Simulation summary

Rh8Ni (space group I4/mmm); MACE-MPA-0 (machine-learned potential); formation energy: 0.02 eV/atom
nickel copper gold telluride (Ni2CuAuTe8) (space group C2/m); MACE-MPA-0 (machine-learned potential); formation energy: -0.15 eV/atom